Simulation summary

HISS run on tetragonal Mo₂Si₈TiW [P4/mmm] finished: electronic density of states near the Fermi level (within about 0.4 eV) = 0.154 states/eV per atom
PBEsol run on trigonal N₆V₅Zr [P3̄m1], cell parameters taken from ZrTi₅N₆ finished: electronic density of states near the Fermi level (within about 0.4 eV) = 0.857 states/eV per atom
HISS+SOC run on Ti3C2Ge [P63/mmc], +1.6% biaxial strain in the (0001) plane, other dimensions held finished: electronic density of states near the Fermi level (within about 0.4 eV) = 0.260 states/eV per atom
r2SCAN run on ZrV2N3 [R32], on the lattice of ZrNb2N3 finished: electronic density of states near the Fermi level (within about 0.4 eV) = 0.394 states/eV per atom, degree of spin polarisation around EF = -27.18 %, largest atomic spin magnetic moment = 1.599 μB
r2SCAN+D4 run on hexagonal B₂Ga [P6/mmm] finished: electronic density of states near the Fermi level (within about 0.4 eV) = 0.146 states/eV per atom
PBEsol run on tetragonal CoHf₈RhZn₂ [I4/mmm] finished: electronic density of states near the Fermi level (within about 0.4 eV) = 0.691 states/eV per atom, degree of spin polarisation around EF = -2.83 %, arithmetic mean of the Voigt and Reuss shear moduli = 58.91 GPa, Young's modulus E in the Hill approximation = 154.1 GPa, max. Γ phonon freq. (computed cell) = 174.9 cm-1, largest atomic spin magnetic moment = 0.311 μB
r2SCAN+SOC run on orthorhombic Co₄NbTa₄W₂Zr [Amm2], (001) in-plane biaxial strain of +1.5%, no out-of-plane cell relaxation finished: electronic density of states near the Fermi level (within about 0.4 eV) = 0.896 states/eV per atom, E_strain = 10.38 meV atom⁻¹, avg. in-plane stress (+ = tension) = 6.882 GPa
HSE06 run on orthorhombic Nb₃Pt₂Ta₅ [Amm2] finished: electronic density of states near the Fermi level (within about 0.4 eV) = 0.828 states/eV per atom, enthalpy of mixing ΔH_mix from the Fmmm end members Nb₄Pt and Ta₄Pt = 2.368 meV atom⁻¹
BEEF-vdW run on TaVSi2Sb2 [P4mm] finished: electronic density of states near the Fermi level (within about 0.4 eV) = 0.304 states/eV per atom
vdW-DF3-opt1 run on tetragonal Mo₅NbW₂ [P4̄m2] finished: electronic density of states near the Fermi level (within about 0.4 eV) = 0.679 states/eV per atom
r2SCAN run on tetragonal MnMoV₂ [P4/mmm] finished: electronic density of states near the Fermi level (within about 0.4 eV) = 0.631 states/eV per atom, max. Γ phonon freq. (computed cell) = 345.9 cm-1
rMS-RPBEl run on monoclinic Cu₃IrMg₆Rh₂ [C2/m] finished: electronic density of states near the Fermi level (within about 0.4 eV) = 0.335 states/eV per atom